Crystal; Symmetry; Method; La 5d electron count per atom (filled states); La 5d-band center vs. E_F (occupied states) [eV]; La 4f electron count per atom (filled states); La 4f-band center vs. E_F (occupied states) [eV]; Rh 4d electron count per atom (filled states); Rh 4d-band center vs. E_F (occupied states) [eV]
tetragonal LaRhSi₃; #107; DFT (r2SCAN); 2.3; -3.32; 0.2; -1.97; 8.4; -3.48